Relaxed structures from a DFT study of these cases, among others:
- the reaction O(surface) + 2 HF(g) → 2 F(surface) + H2O(g) on a rearranged form of fluorinated monoclinic HfO2(-111), with F, after replacing 0.8 O per nm² by 2 F each
- the reaction O(surface) + F2(g) → 2 F(surface) + 1/2 O2(g) on a rearranged form of fluorinated monoclinic HfO2(-111), with F, after replacing 0.8 O per nm² by 2 F each
- the removal of one surface atom as HfF4(g) on a rearranged form of fluorinated monoclinic HfO2(-111), with F, after replacing 0.8 O per nm² by 2 F each
- the reaction O(surface) + 2 HF(g) → 2 F(surface) + H2O(g) on a rearranged form of fluorinated monoclinic HfO2(-111), with F, after replacing 1.5 O per nm² by 2 F each
- the reaction O(surface) + F2(g) → 2 F(surface) + 1/2 O2(g) on a rearranged form of fluorinated monoclinic HfO2(-111), with F, after replacing 1.5 O per nm² by 2 F each
- the removal of one surface atom as HfF4(g) on a rearranged form of fluorinated monoclinic HfO2(-111), with F, after replacing 1.5 O per nm² by 2 F each
- the reaction O(surface) + 2 HF(g) → 2 F(surface) + H2O(g) on a rearranged form of fluorinated monoclinic HfO2(-111), with F, after replacing 2.3 O per nm² by 2 F each
- the reaction O(surface) + F2(g) → 2 F(surface) + 1/2 O2(g) on a rearranged form of fluorinated monoclinic HfO2(-111), with F, after replacing 2.3 O per nm² by 2 F each

They can include metastable forms and reference structures, such as a clean host or a free molecule. Learned potentials proposed many of the starting structures, and made any amorphous part.

The surface at one coverage (F50Hf36O47), relaxed in r2SCAN+rVV10 with the first 48 atoms held:
133
Lattice="11.8704 0 0 -4.9449 11.0328 0 0 0 30" pbc="T T F"
F 9.338 1.95 2.002
F 3.736 5.632 2
F -1.868 9.308 2
F 6.496 1.331 2.55
F 0.893 5.012 2.549
F 7.156 8.689 2.55
F 2.478 2.904 2.79
F 8.741 6.584 2.793
F 3.136 10.257 2.793
F -0.059 2.375 2.91
F 6.208 6.051 2.912
F 0.603 9.726 2.913
F 7.902 3.656 3.112
F 2.297 7.333 3.113
F -3.308 11.009 3.113
F 10.588 0.273 3.436
F 4.982 3.952 3.436
F -0.624 7.63 3.437
O 4.238 0.622 3.831
Hf 9.644 2.478 3.787
O -1.368 4.301 3.831
Hf 4.039 6.155 3.787
O 4.898 7.978 3.832
Hf -1.566 9.832 3.786
Hf 6.326 0.195 4.047
Hf 0.721 3.875 4.045
Hf 6.986 7.552 4.046
Hf 3.796 2.488 4.232
Hf -1.809 6.166 4.234
Hf 4.457 9.844 4.234
F 8.348 0.873 4.5
F 2.743 4.551 4.499
F -2.862 8.229 4.502
Hf 0.484 0.349 4.714
Hf 6.749 4.027 4.713
Hf 1.143 7.705 4.713
F 1.806 2.053 4.871
O 5.873 2.157 4.941
F 8.072 5.729 4.873
O 0.267 5.835 4.941
F 2.467 9.407 4.875
O 6.533 9.512 4.942
O -0.677 2.062 5.205
O 5.588 5.74 5.205
O -0.017 9.419 5.206
O 8.494 3.226 5.455
O 2.889 6.904 5.455
O -2.716 10.583 5.455
O 3.803 2.871 6.207
O -1.794 6.599 6.163
O 4.458 10.269 6.17
O 6.609 0.194 6.473
O 0.982 3.842 6.463
O 7.252 7.559 6.509
O 0.21 0.277 6.793
O 6.466 3.927 6.818
O 0.857 7.612 6.796
Hf 5.529 1.942 7.03
Hf -0.112 5.627 7.04
Hf 6.139 9.334 7.104
O 4.837 7.771 7.242
O 4.237 0.423 7.288
Hf -0.315 2.273 7.253
O -1.391 4.08 7.276
Hf 5.957 5.992 7.321
Hf 0.368 9.64 7.277
Hf 8.529 3.516 7.521
Hf 2.902 7.153 7.524
Hf -2.673 10.873 7.537
O 9.618 1.698 7.581
O 4.012 5.318 7.561
O -1.533 9.041 7.591
Hf -2.881 7.514 7.739
Hf 8.368 0.077 7.777
Hf 2.678 3.808 7.768
O 8.046 5.546 7.982
O 1.71 1.86 8.089
O 2.368 9.196 8.082
O 1.57 5.566 8.248
O 7.212 1.935 8.306
O -3.939 9.331 8.252
F -1.198 6.447 8.558
O 5.112 10.231 8.618
F 4.477 2.808 8.681
F -0.331 2.594 9.33
O 6.02 6.371 9.32
F 0.42 10.137 9.355
O 8.789 3.693 9.631
O 3.23 7.195 9.556
O -2.262 10.996 9.598
O 2.395 3.704 9.831
O -3.24 7.416 9.773
O 7.955 0.006 9.877
F 0.764 7.501 9.876
F 6.317 3.887 10.121
Hf 7.857 5.589 10.122
O 0.208 0.071 10.246
Hf 1.53 1.655 10.264
Hf 2.198 8.99 10.271
Hf 7.575 2 10.427
F -0.144 4.835 10.449
F 6.362 8.701 10.401
Hf -3.476 9.403 10.527
Hf 1.852 5.682 10.581
Hf 5.165 10.678 10.648
O 5.68 1.524 10.893
Hf 4.891 7.103 10.919
O 9.594 1.569 11.005
Hf 4.435 3.365 11.04
O 4.026 9.032 11.04
F -1.448 9.091 11.037
O 3.926 5.348 11.091
Hf -1.542 3.486 11.329
Hf 4.234 0.019 11.38
O 3.21 1.845 11.351
F 9.414 5.388 11.434
F 0.291 2.468 11.672
F 6.667 6.039 11.671
F 1.095 9.899 11.699
F 2.216 7.397 11.777
F -2.883 10.848 11.942
F 8.034 3.235 11.961
F 1.573 4.882 12.28
F 7.905 8.577 12.306
F 5.849 10.322 12.53
F 5.04 3.51 12.799
F 5.268 7.667 12.828
F 4.36 0.083 13.234
F -1.467 3.635 13.177
Hf 6.575 8.91 14.063
F -4.074 10.236 14.616
F 7.294 7.345 14.826
F 5.065 9.306 15.119

The surface at one coverage (F52Hf36O46), relaxed in r2SCAN+rVV10 with the first 48 atoms held:
134
Lattice="11.8704 0 0 -4.9449 11.0328 0 0 0 30" pbc="T T F"
F 9.338 1.95 2.002
F 3.736 5.632 2
F -1.868 9.308 2
F 6.496 1.331 2.55
F 0.893 5.012 2.549
F 7.156 8.689 2.55
F 2.478 2.904 2.79
F 8.741 6.584 2.793
F 3.136 10.257 2.793
F -0.059 2.375 2.91
F 6.208 6.051 2.912
F 0.603 9.726 2.913
F 7.902 3.656 3.112
F 2.297 7.333 3.113
F -3.308 11.009 3.113
F 10.588 0.273 3.436
F 4.982 3.952 3.436
F -0.624 7.63 3.437
O 4.238 0.622 3.831
Hf 9.644 2.478 3.787
O -1.368 4.301 3.831
Hf 4.039 6.155 3.787
O 4.898 7.978 3.832
Hf -1.566 9.832 3.786
Hf 6.326 0.195 4.047
Hf 0.721 3.875 4.045
Hf 6.986 7.552 4.046
Hf 3.796 2.488 4.232
Hf -1.809 6.166 4.234
Hf 4.457 9.844 4.234
F 8.348 0.873 4.5
F 2.743 4.551 4.499
F -2.862 8.229 4.502
Hf 0.484 0.349 4.714
Hf 6.749 4.027 4.713
Hf 1.143 7.705 4.713
F 1.806 2.053 4.871
O 5.873 2.157 4.941
F 8.072 5.729 4.873
O 0.267 5.835 4.941
F 2.467 9.407 4.875
O 6.533 9.512 4.942
O -0.677 2.062 5.205
O 5.588 5.74 5.205
O -0.017 9.419 5.206
O 8.494 3.226 5.455
O 2.889 6.904 5.455
O -2.716 10.583 5.455
O 3.8 2.873 6.189
O -1.793 6.601 6.167
O 4.457 10.264 6.174
O 6.612 0.187 6.492
O 0.996 3.849 6.482
O 7.251 7.557 6.531
O 0.21 0.274 6.789
O 6.468 3.925 6.814
O 0.864 7.618 6.787
Hf 5.513 1.952 7.042
Hf -0.111 5.627 7.034
Hf 6.141 9.336 7.105
Hf -0.307 2.278 7.249
O -1.389 4.079 7.243
O 4.229 0.405 7.252
Hf 5.953 5.979 7.333
O 4.839 7.774 7.262
Hf 0.368 9.636 7.28
Hf 8.534 3.514 7.511
Hf 2.905 7.164 7.513
Hf -2.667 10.868 7.524
O 9.63 1.695 7.577
O 4.005 5.333 7.553
O -1.533 9.033 7.616
Hf 8.367 0.084 7.781
Hf 2.71 3.799 7.796
Hf -2.887 7.503 7.764
O 8.04 5.531 7.996
O 1.714 1.841 8.071
O 2.379 9.198 8.104
O 7.235 1.931 8.309
O 1.574 5.595 8.25
O -3.938 9.343 8.266
F 4.433 2.756 8.613
F -1.213 6.41 8.567
O 5.116 10.231 8.623
F -0.314 2.646 9.331
O 5.992 6.346 9.337
F 0.419 10.202 9.351
O 8.901 3.681 9.617
O 3.213 7.149 9.588
O -2.251 11.022 9.621
F 0.752 7.576 9.702
O 2.233 3.737 9.8
O -3.283 7.412 9.78
O 7.968 0.026 9.897
F 6.493 3.835 10.031
Hf 7.827 5.531 10.132
Hf 1.57 1.703 10.219
O 0.217 0.092 10.278
Hf 2.168 9.007 10.274
Hf 7.644 2.083 10.415
F 6.339 8.72 10.408
Hf 1.833 5.717 10.474
Hf -3.502 9.405 10.519
F -0.135 4.945 10.557
Hf 5.152 10.668 10.641
F 5.797 1.301 10.886
Hf 4.899 7.075 10.934
O 9.619 1.583 10.976
F -1.462 9.081 11.034
O 3.991 8.999 11.051
Hf -1.507 3.502 11.331
O 3.818 5.44 11.329
Hf 4.165 0.001 11.372
O 3.254 1.913 11.372
F 9.407 5.391 11.429
F 0.327 2.467 11.664
F 6.67 6.057 11.688
F 1.939 7.386 11.746
F 1.016 9.88 11.693
F 8.153 3.257 11.978
F -2.83 10.824 11.981
F 1.707 4.64 12.237
Hf 3.626 3.651 12.343
F 7.876 8.613 12.312
F 5.506 3.458 12.498
F 5.793 10.338 12.545
F 5.272 7.685 12.844
F 4.409 0.237 13.211
F -1.38 3.665 13.181
Hf 6.557 8.95 14.07
F 3.245 3.519 14.167
F -4.103 10.303 14.59
F 7.291 7.403 14.858
F 5.064 9.341 15.153

The surface at one coverage (F54Hf36O45), relaxed in r2SCAN+rVV10 with the first 48 atoms held:
135
Lattice="11.8704 0 0 -4.9449 11.0328 0 0 0 30" pbc="T T F"
F 9.338 1.95 2.002
F 3.736 5.632 2
F -1.868 9.308 2
F 6.496 1.331 2.55
F 0.893 5.012 2.549
F 7.156 8.689 2.55
F 2.478 2.904 2.79
F 8.741 6.584 2.793
F 3.136 10.257 2.793
F -0.059 2.375 2.91
F 6.208 6.051 2.912
F 0.603 9.726 2.913
F 7.902 3.656 3.112
F 2.297 7.333 3.113
F -3.308 11.009 3.113
F 10.588 0.273 3.436
F 4.982 3.952 3.436
F -0.624 7.63 3.437
O 4.238 0.622 3.831
Hf 9.644 2.478 3.787
O -1.368 4.301 3.831
Hf 4.039 6.155 3.787
O 4.898 7.978 3.832
Hf -1.566 9.832 3.786
Hf 6.326 0.195 4.047
Hf 0.721 3.875 4.045
Hf 6.986 7.552 4.046
Hf 3.796 2.488 4.232
Hf -1.809 6.166 4.234
Hf 4.457 9.844 4.234
F 8.348 0.873 4.5
F 2.743 4.551 4.499
F -2.862 8.229 4.502
Hf 0.484 0.349 4.714
Hf 6.749 4.027 4.713
Hf 1.143 7.705 4.713
F 1.806 2.053 4.871
O 5.873 2.157 4.941
F 8.072 5.729 4.873
O 0.267 5.835 4.941
F 2.467 9.407 4.875
O 6.533 9.512 4.942
O -0.677 2.062 5.205
O 5.588 5.74 5.205
O -0.017 9.419 5.206
O 8.494 3.226 5.455
O 2.889 6.904 5.455
O -2.716 10.583 5.455
O 3.795 2.88 6.188
O -1.803 6.559 6.184
O 4.472 10.266 6.168
O 6.607 0.202 6.486
O 1.004 3.86 6.501
O 7.27 7.544 6.527
O 0.204 0.262 6.785
O 6.467 3.925 6.814
O 0.863 7.614 6.808
Hf 5.507 1.954 7.051
Hf -0.095 5.644 7.062
Hf 6.158 9.319 7.093
Hf -0.298 2.284 7.237
O 4.863 7.764 7.234
O 4.213 0.416 7.267
O -1.37 4.084 7.317
Hf 5.959 5.972 7.336
Hf 0.362 9.655 7.331
O 9.637 1.692 7.543
Hf 8.532 3.503 7.524
Hf 2.922 7.154 7.495
Hf -2.682 10.83 7.501
O 4.009 5.333 7.559
O -1.573 9.023 7.558
Hf 8.363 0.112 7.724
Hf 2.712 3.8 7.797
Hf -2.891 7.489 7.781
O 8.023 5.509 8.03
O 2.431 9.192 8.015
O 1.707 1.806 8.065
O 7.238 1.938 8.31
O 1.608 5.632 8.296
O -3.967 9.323 8.293
F 4.42 2.784 8.605
F -1.15 6.508 8.594
O 5.145 10.233 8.631
F -0.341 2.491 9.329
O 5.953 6.312 9.356
O 0.447 10.01 9.354
O 8.86 3.659 9.634
O 3.321 7.37 9.573
O -2.249 10.988 9.601
O 8.013 0.001 9.812
O 2.155 3.644 9.773
O 8.5 7.356 9.782
Hf 2.192 9.089 10.136
Hf 1.566 1.694 10.2
F 6.452 3.769 10.185
Hf 7.767 5.477 10.162
F 0.927 7.382 10.339
F -0.149 4.843 10.441
O 0.272 0.02 10.461
F 5.643 1.289 10.526
Hf 7.612 2.026 10.488
F 6.174 8.67 10.511
Hf 1.886 5.521 10.626
Hf -3.493 9.278 10.611
Hf 5.179 10.714 10.587
F 3.982 5.159 10.803
F -1.438 8.861 10.758
O 9.655 1.586 10.942
Hf 4.825 7.04 10.952
Hf -0.67 10.81 10.968
F 3.284 1.706 11.274
Hf -1.513 3.513 11.306
F 9.413 5.416 11.399
O 3.898 9.211 11.412
F 0.344 2.467 11.646
F 6.54 6.009 11.722
F 0.986 9.664 11.713
F 8.181 3.32 11.982
F 2.889 6.925 11.95
F -2.457 10.543 12.043
F 7.376 0.859 12.251
F 1.527 4.799 12.328
F 7.896 8.52 12.286
F 5.632 10.532 12.727
F 4.834 0.365 12.986
F 5.127 7.604 12.972
F -1.371 3.666 13.165
Hf 4.277 9.343 13.601
F 2.296 9.286 13.782
Hf 6.516 0.372 14.125
F 8.575 0.148 14.405
F 6.498 2.161 14.658
F 4.892 8.837 15.296
F 0.832 10.621 15.665

The surface at one coverage (F56Hf36O44), relaxed in r2SCAN+rVV10 with the first 48 atoms held:
136
Lattice="11.8704 0 0 -4.9449 11.0328 0 0 0 30" pbc="T T F"
F 9.338 1.95 2.002
F 3.736 5.632 2
F -1.868 9.308 2
F 6.496 1.331 2.55
F 0.893 5.012 2.549
F 7.156 8.689 2.55
F 2.478 2.904 2.79
F 8.741 6.584 2.793
F 3.136 10.257 2.793
F -0.059 2.375 2.91
F 6.208 6.051 2.912
F 0.603 9.726 2.913
F 7.902 3.656 3.112
F 2.297 7.333 3.113
F -3.308 11.009 3.113
F 10.588 0.273 3.436
F 4.982 3.952 3.436
F -0.624 7.63 3.437
O 4.238 0.622 3.831
Hf 9.644 2.478 3.787
O -1.368 4.301 3.831
Hf 4.039 6.155 3.787
O 4.898 7.978 3.832
Hf -1.566 9.832 3.786
Hf 6.326 0.195 4.047
Hf 0.721 3.875 4.045
Hf 6.986 7.552 4.046
Hf 3.796 2.488 4.232
Hf -1.809 6.166 4.234
Hf 4.457 9.844 4.234
F 8.348 0.873 4.5
F 2.743 4.551 4.499
F -2.862 8.229 4.502
Hf 0.484 0.349 4.714
Hf 6.749 4.027 4.713
Hf 1.143 7.705 4.713
F 1.806 2.053 4.871
O 5.873 2.157 4.941
F 8.072 5.729 4.873
O 0.267 5.835 4.941
F 2.467 9.407 4.875
O 6.533 9.512 4.942
O -0.677 2.062 5.205
O 5.588 5.74 5.205
O -0.017 9.419 5.206
O 8.494 3.226 5.455
O 2.889 6.904 5.455
O -2.716 10.583 5.455
O 3.799 2.894 6.181
O -1.807 6.577 6.17
O 4.461 10.271 6.171
O 6.618 0.192 6.521
O 1.011 3.831 6.456
O 7.242 7.534 6.508
O 0.232 0.296 6.792
O 6.469 3.931 6.814
O 0.867 7.612 6.815
Hf -0.106 5.634 7.042
Hf 5.538 1.949 7.063
Hf 6.135 9.329 7.096
O 4.216 0.435 7.253
Hf -0.3 2.28 7.251
O -1.365 4.077 7.284
Hf 5.963 5.978 7.328
O 4.844 7.766 7.288
Hf 0.371 9.657 7.364
Hf 8.535 3.516 7.527
O 4.01 5.317 7.53
Hf 2.904 7.14 7.511
Hf -2.675 10.842 7.495
O 9.645 1.706 7.566
O -1.562 9.029 7.559
Hf 2.731 3.784 7.715
Hf 8.377 0.107 7.782
Hf -2.901 7.508 7.755
O 8.02 5.534 8.036
O 2.445 9.169 8.084
O 1.744 1.857 8.162
O -3.97 9.323 8.235
O 7.254 1.961 8.316
O 1.583 5.535 8.255
F 4.415 2.821 8.592
F -1.213 6.456 8.554
O 5.168 10.272 8.612
F -0.272 2.54 9.36
O 5.966 6.331 9.357
O 0.426 10.109 9.368
O 8.9 3.701 9.618
O 3.192 7.103 9.588
O -2.26 10.904 9.565
O -3.296 7.416 9.79
F 0.705 7.49 9.824
O 8.021 0.048 9.875
F 2.242 3.771 9.852
F 6.492 3.841 10.199
Hf 7.823 5.516 10.176
Hf 2.139 9.029 10.198
Hf 1.521 1.561 10.293
F -0.135 4.864 10.309
O 0.227 0.032 10.374
F 5.738 1.376 10.512
Hf 7.674 2.082 10.522
F 6.353 8.692 10.518
Hf 1.741 5.794 10.586
Hf -3.474 9.321 10.61
Hf 5.133 10.702 10.623
F 3.431 1.904 10.914
Hf 4.885 7.133 10.895
O 4.03 9.001 10.882
Hf -0.646 10.986 10.935
O 9.695 1.641 10.96
F -1.447 9.088 11.158
Hf -1.469 3.557 11.304
F -2.357 5.491 11.348
F 3.772 5.478 11.328
F 0.423 2.541 11.676
F 6.636 6.153 11.719
F 2.062 7.484 11.746
F 1.023 9.884 11.745
F 2.247 0.099 11.87
F 8.253 3.466 11.958
F 1.377 5.033 12.279
F 7.421 1.061 12.35
F -3.848 8.776 12.379
F 5.388 10.436 12.647
F 4.774 0.518 12.888
F 5.006 7.72 12.923
F -1.312 3.74 13.153
F 2.892 9.476 13.18
Hf 1.602 10.981 13.92
Hf 4.653 9.249 14.305
F 0.615 9.631 14.77
F 3.501 10.836 14.965
F 6.328 1.425 15.052
F 6.259 9.721 15.157
F 3.95 7.989 15.505

The surface at one coverage (F60Hf36O42), relaxed in r2SCAN+rVV10 with the first 48 atoms held:
138
Lattice="11.8704 0 0 -4.9449 11.0328 0 0 0 30" pbc="T T F"
F 9.338 1.95 2.002
F 3.736 5.632 2
F -1.868 9.308 2
F 6.496 1.331 2.55
F 0.893 5.012 2.549
F 7.156 8.689 2.55
F 2.478 2.904 2.79
F 8.741 6.584 2.793
F 3.136 10.257 2.793
F -0.059 2.375 2.91
F 6.208 6.051 2.912
F 0.603 9.726 2.913
F 7.902 3.656 3.112
F 2.297 7.333 3.113
F -3.308 11.009 3.113
F 10.588 0.273 3.436
F 4.982 3.952 3.436
F -0.624 7.63 3.437
O 4.238 0.622 3.831
Hf 9.644 2.478 3.787
O -1.368 4.301 3.831
Hf 4.039 6.155 3.787
O 4.898 7.978 3.832
Hf -1.566 9.832 3.786
Hf 6.326 0.195 4.047
Hf 0.721 3.875 4.045
Hf 6.986 7.552 4.046
Hf 3.796 2.488 4.232
Hf -1.809 6.166 4.234
Hf 4.457 9.844 4.234
F 8.348 0.873 4.5
F 2.743 4.551 4.499
F -2.862 8.229 4.502
Hf 0.484 0.349 4.714
Hf 6.749 4.027 4.713
Hf 1.143 7.705 4.713
F 1.806 2.053 4.871
O 5.873 2.157 4.941
F 8.072 5.729 4.873
O 0.267 5.835 4.941
F 2.467 9.407 4.875
O 6.533 9.512 4.942
O -0.677 2.062 5.205
O 5.588 5.74 5.205
O -0.017 9.419 5.206
O 8.494 3.226 5.455
O 2.889 6.904 5.455
O -2.716 10.583 5.455
O 3.803 2.885 6.183
O -1.803 6.579 6.172
O 4.449 10.232 6.185
O 6.606 0.171 6.522
O 0.993 3.852 6.477
O 7.253 7.554 6.528
O 0.209 0.271 6.786
O 6.465 3.925 6.803
O 0.87 7.625 6.795
Hf -0.103 5.636 7.048
Hf 5.511 1.942 7.058
Hf 6.134 9.34 7.12
Hf -0.309 2.287 7.229
O 4.217 0.412 7.277
O -1.377 4.08 7.271
Hf 5.975 5.961 7.292
O 4.879 7.753 7.342
Hf 0.366 9.639 7.372
O 9.629 1.684 7.53
Hf 8.531 3.495 7.51
Hf 2.917 7.154 7.472
Hf -2.674 10.849 7.495
O 4.045 5.346 7.575
O -1.577 9.027 7.565
Hf 8.35 0.101 7.791
Hf 2.719 3.816 7.793
Hf -2.9 7.495 7.776
O 8.026 5.511 8.011
O 1.713 1.845 8.062
O 2.451 9.146 8.12
O 1.636 5.615 8.203
O 7.241 1.94 8.302
O -3.963 9.35 8.293
F 4.425 2.791 8.594
F -1.224 6.456 8.57
O 5.141 10.29 8.642
F -0.347 2.534 9.327
F 6.033 6.184 9.348
O 0.409 10.008 9.394
O 8.938 3.653 9.581
F 3.24 7.194 9.589
O -2.283 10.997 9.593
O 2.232 3.733 9.794
F 0.805 7.408 9.765
O 8.449 7.377 9.771
O 7.991 0.045 9.886
F 6.497 3.807 10.045
Hf 1.571 1.754 10.176
Hf 7.893 5.436 10.178
F -0.106 4.849 10.28
Hf 2.05 9.015 10.257
O 0.255 0.148 10.415
F 5.618 1.285 10.439
F 6.269 8.856 10.448
Hf 7.609 2.057 10.495
Hf -3.581 9.355 10.535
Hf 1.827 5.644 10.61
Hf 5.176 10.709 10.63
F -1.505 8.892 10.812
O 9.629 1.614 11.042
Hf -0.713 10.841 10.999
F 3.266 1.732 11.245
Hf -1.45 3.536 11.262
F -2.255 5.517 11.257
F 3.826 9.266 11.276
F 3.769 5.411 11.398
F 0.396 2.554 11.646
F 2.086 7.474 11.698
F 8.229 3.61 11.833
F 6.809 5.778 11.846
F 0.968 9.815 11.786
F -2.594 10.578 12.015
F 5.018 3.451 12.335
F 1.305 5.037 12.313
F 7.775 8.503 12.347
F 7.062 1.536 12.412
F 4.956 7.416 12.533
F 5.768 10.262 12.62
F 4.685 0.564 12.925
Hf 5.077 5.421 13.033
F -1.383 3.73 13.119
Hf 6.183 8.62 13.82
Hf 5.615 2.115 13.905
F 6.185 4.078 14.26
F 3.671 5.444 14.256
F 6.301 6.628 14.316
F 4.67 9.047 14.844
F 4.021 2.345 14.866
F 7.519 9.175 15.017
F 6.758 1.358 15.183
